Crystal	Space group	Method	Shortest Ru–X distance (X any atom) [Å]
RuNbO4	P2_1/c	DFT (PBE)	2.008